Calculated properties

With MS1, we obtain for the Bi2 In3 Sr2 (100) surface in C2/m (5.6 Å thick film) (remark: doubtful: it includes the strain energy of another functional's geometry) a surface formation energy of 0.40 J m⁻².
Calculations on the (100) surface of HfAu5 in C2/m (17.6 Å film) with MACE-MPA-0 (machine-learned potential) yield a surface formation energy of 0.91 J m⁻².
Calculations on the Co3 Sc2 Zr1 (110) surface in P4/mmm (8.8 Å thick film) with SevenNet-0 (machine-learned potential) yield a surface formation energy of 1.45 J m⁻².
Calculations on the (110) surface of Pd2Ag2Al in I4/mmm (4.1 Å film) with HSE06 (remark: doubtful: it includes the strain energy of another functional's geometry) yield a surface formation energy of 1.17 J m⁻².
With N12, we obtain for the Ca1 P1 Zn1 (001) surface in C2/m (12.5 Å thick film) a surface formation energy of 0.43 J m⁻².
Calculations on the Pd8 Pt2 Rh1 (001) surface in C2/m (5.9 Å thick film) with PBEsol yield a surface formation energy of 2.22 J m⁻².
With MACE-MPA-0 (machine-learned potential), we obtain for the Cr1 W2 (001) surface in Cmcm (8.7 Å thick film) a surface formation energy of 3.03 J m⁻².
Calculations on the (001) surface of NpSb in Fm-3m (15.3 Å film) with r2SCAN yield a surface formation energy of 0.27 J m⁻².